compound, symmetry, system, method, "near-Fermi-level density of states (DOS, window half-width ≈ 0.4 eV) [states/eV per atom]"
VWN2, Imm2, "neutral W vacancy, 32-atom cell", PBEsol, 0.310